Computed values

| crystal | case | method | remark | net growth per cycle (GPC) of Ru at 100 °C [atoms/nm²] |
|---|---|---|---|---|
| thermal ALD of Ru on Ru(0001) using sequential pulses of Ru(DMBD)(CO)₃, O₂ and CH₃OH | doses: 10 Pa for 2 s then 100 Pa for 10 s then 100 Pa for 10 s, with 5 s purges, dmbd: 2,3-dimethylbutadiene | a mean-field microkinetic model on optB88-vdW//rev-vdW-DF2 (worse than guessing on published processes) | this model missed its lab check; the model has no sink for the precursor's carbon, so any that stays limits growth; no growth of Ru, with solid RuO2 favoured; that may be false, as this functional puts deposition too far uphill | 0.00 |